First-principles data

| formula | system | theory | result |
|---|---|---|---|
| gaseous Mg(EtCp)2⁺ | doublet, cation of: bis(ethylcyclopentadienyl)magnesium | ωB97X-D3(BJ) | minimum Mg–C distance between central atom and ligand 2.250 Å; maximum Mg–C distance (central atom to ligand) 2.458 Å; EtCp-Mg-EtCp angle 177 degrees |
| gaseous MgCp(tBu) | - | PBE0-D3(BJ) | shortest Mg-C bond length (center to ligand) 2.115 Å; r_max(Mg–C), central atom to ligand 2.323 Å; q_IAO of the central Mg 1.53 e; QTAIM charge on the central Mg 1.60 e |